formula & space group & case & theory & remark & result \\
\hline
LuSi (lutetium silicide) & Cmcm, no. 63 & native lutetium interstitial & r²SCAN & this method missed its lab check on diffusion in compounds; its lowest form is Lu on Si's site plus Si interstitial & c-axis migration barrier 1.29 eV; Ea of diffusion along [001], formation energy included, stoichiometric material at 300 °C 7.96 eV; diffusion barrier along [001] with the lowest metastable state along the pathway as the energy zero 1.18 eV \\
aqueous Si(OH)3-SiH3 + H3O⁺ reaction (acid hydrolysis of the Si–Si bond in a cluster model of silicon) & - & 3 extra explicit H2O, [etchant] = 1 M, associative pathway & LC-ωPBE-D3(BJ)/SMD//B3LYP-D4 & this method missed its lab check; probably too high, as the hydronium must stay beside the bond & Gibbs free energy of activation ΔG‡ at 25 °C for the greatest climb from the reactants or any previously reached minimum 156.0 kJ/mol; log10(k_Eyring/s⁻¹) per bond at 25 °C with 1 mol/L etchant -14.5 \\
amorphous SiO2 with 4.1 OH/nm² & - & reaction O-[C3H9Si]* + MoF6 → O-MoF5* + [C3H9Si]F at a full inhibitor layer of (dimethylamino)trimethylsilane (bound by SiMe3(NMe2) + H* → SiC3H9* + C2H7N; 2.8 per nm²), surface cell area 1.45 nm² & r2SCAN+rVV10 & not checked against measurements; one patch of a glass that a learned potential made; the slab has a lower form & transition-state energy relative to the separated reactants 1.30 eV; activation energy from the adsorbed state 1.66 eV; reaction energy with the products still adsorbed, referenced to the separated reactants -0.53 eV; ΔE, separated reactants → separated products -0.23 eV \\
amorphous oxide of Ga and Zn in the atomic ratio 1:1 & - & O atom (bonded to 4 Ga at 1.92 to 2.14 Å), undefected host, quenched structure no. 2 & r²SCAN & such values missed their lab check; a learned potential made the glass & C_Q(¹⁷O) 3.42 MHz; ηQ 0.46 \\
CO adsorbed on Ru(0001) with an Cl precoverage of 5.9 nm⁻² & - & supercell area of 1.02 nm² & optB88-vdW//rev-vdW-DF2 & the same calculation in rev-vdW-DF2 missed its lab check on clean surfaces & surface binding energy of the adsorbate, Eb (negative if bound) -1.97 eV; adsorption energy difference from the bare surface (positive if weaker) 0.02 eV \\
wurtzite AlN with Si replacing Al at the 180° domain wall on (10-10) & - & IDB* in the zigzag orientation, -2% equibiaxial strain transverse to the polarization, +1 charge state, 92 Å² of boundary per defect & LDA on r2SCAN+rVV10 geometries & not checked against measurements; uncorrected for its images' field, which can attract the wall & defect binding energy at the domain wall, where positive values favour binding 0.109 eV; energy difference between the two domains (absolute value) 0.000 eV \\
an isolated pair of neutral Se and Cd atoms & - & lowest electronic state found, the interaction energy over the bare nuclei's repulsion & scalar-relativistic r2SCAN & not checked against measurements & screening function φ(0.7 Å) 0.0235; screening function φ(0.8 Å) 0.0166; screening function φ(0.9 Å) 0.0114; screening function φ(1 Å) 0.00774; screening function φ(1.1 Å) 0.00528; screening function φ(1.2 Å) 0.00363 \\
an isolated pair of neutral He and B atoms & - & lowest electronic state found, head-on collision, by centre-of-mass energy & scalar-relativistic PBE0 & not checked against measurements & r_min at 1 eV 1.483 angstrom; r_min at 3 eV 1.070 angstrom; r_min at 10 eV 0.761 angstrom; r_min at 30 eV 0.560 angstrom; r_min at 100 eV 0.3643 angstrom; r_min at 300 eV 0.2071 angstrom \\
Ni3Al & Pm-3m & H trapped at a vacancy of Al & r2SCAN+rVV10 on rescaled r2SCAN geometries & not checked against measurements; run without spin, though r2SCAN would give the crystal moments; run without spin, though it lies lower with spin & log₁₀ cv for 50% H trapping at 100 °C (cv in vacancies per host atom) -4.4; log₁₀ cv for 50% H trapping at 400 °C (cv in vacancies per host atom) -3.3; log₁₀ cv for 50% H trapping at 800 °C (cv in vacancies per host atom) -2.9 \\
Al(N(CH3)2)Cp adsorbed on Al/Sc-terminated Al3Sc(111) & - & - & RPBE//rev-vdW-DF2 & the same calculation in rev-vdW-DF2 missed its lab check & ΔEf [Al(s), CH4(g), NH3(g), H2(g) reference] 8.26 eV \\
Si22C22O33H66 supercell representing low-k OSG (SiCOH) with one terminal methyl per Si & - & reaction Si-CH3 + HCl → Si-Cl + CH4 of one molecule with one Si-CH3 bond, one bond chosen as representative, 1.84 Å long, coordination 3 O + 1 C at the attacked Si and 3 H + 1 Si at the leaving C, angles to the bond at that C 110°, 111°, 112° & transition-state theory on r2SCAN+rVV10 & not checked against measurements; the glass is a bond-switching model; no tunnelling or back reaction & log10 prefactor (s⁻¹, incl. ZPE term, 900 °C) 11.8 \\
a free-standing (011) film of 5 cation layers cut from polar orthorhombic (Pmn21) HfO2 & - & indexed on a 3.4 × 5.1 × 3.8 Å cell, 1×2 cell, with 1 × (O²⁻ added on the positive face and O²⁻ taken off on the negative face) per 87 Å² cell & LDA on r2SCAN+rVV10 geometries & not checked against measurements; it may have no barrier to the lower form; only metastable & vacuum level offset ΔE_vac (positive polar face minus negative polar face) -0.50 eV \\